[PBE+D3(BJ)] Mg2CdZn3O6 in Pmmm (remark: doubtful: it includes the strain energy of another functional's geometry): excess enthalpy over a mechanical mixture of Pmmm MgZnO2 and Pmmm CdZnO2 = 34.05 meV atom⁻¹